Simulation summary

| Crystal | System | Theory | Remark | Transition-state energy relative to the separated reactants [eV] | E_a from the adsorbed state [eV] | Shift of the transition-state energy by the inhibitor, inhibited less uninhibited surface, each at its best site [eV] |
|---|---|---|---|---|---|---|
| a-SiO2 slab with 4.1 surface OH per nm² | reaction O-H* + MoCp2H2 → O-MoH(C5H5)2* + H2 (MoCp2H2 = bis(cyclopentadienyl)dihydridomolybdenum) at a full inhibitor layer of bis(dimethylamino)dimethylsilane (bound by SiMe2(NMe2)2 + H* → SiC4H12N* + C2H7N; 2.1 per nm²), cell footprint 1.45 nm² | rev-vdW-DF2//r2SCAN+rVV10 | not checked against measurements; a spectator ligand has slipped on or left its metal; an unconfirmed saddle; one patch of a glass that a learned potential made; the slab has a lower form | 2.31 | 3.08 | 2.10 |